Computed values

- tetragonal BeSe (space group P4<sub>2</sub>/mnm): r2SCAN mean on site force constant (Be) 121 N/m, mean on site force constant (Se) 164 N/m
- trigonal NbGa<sub>3</sub>Ba<sub>3</sub>Si<sub>2</sub>O<sub>14</sub> (space group P321): r2SCAN mean on site force constant (Ba) 107 N/m, mean on site force constant (Ga) 357 N/m, mean on site force constant (Nb) 447 N/m, mean on site force constant (Si) 731 N/m, mean on site force constant (O) 258 N/m
- BiIn2SbTe4 (space group P2/m): r2SCAN+rVV10 mean on site force constant (Bi) 58 N/m, mean on site force constant (In) 34 N/m, mean on site force constant (Sb) 47 N/m, mean on site force constant (Te) 56 N/m
- orthorhombic KP (space group P2<sub>1</sub>2<sub>1</sub>2<sub>1</sub>): r2SCAN+rVV10 mean on site force constant (K) 35 N/m, mean on site force constant (P) 121 N/m
- layered CrLiO<sub>2</sub>: r2SCAN+U mean on site force constant (Li) 50 N/m, mean on site force constant (Cr) 387 N/m, mean on site force constant (O) 222 N/m
- monoclinic Zr<sub>2</sub>MgK<sub>2</sub>Se<sub>6</sub> (space group C2/m): r2SCAN+rVV10 mean on site force constant (K) 35 N/m, mean on site force constant (Mg) 60 N/m, mean on site force constant (Zr) 139 N/m, mean on site force constant (Se) 101 N/m
- K2S (space group Fm-3m): r2SCAN+rVV10 mean on site force constant (K) 34 N/m, mean on site force constant (S) 53 N/m
- Sr2YPtO6 (space group P21/c): r2SCAN mean on site force constant (Sr) 85 N/m, mean on site force constant (Y) 234 N/m, mean on site force constant (Pt) 738 N/m, mean on site force constant (O) 170 N/m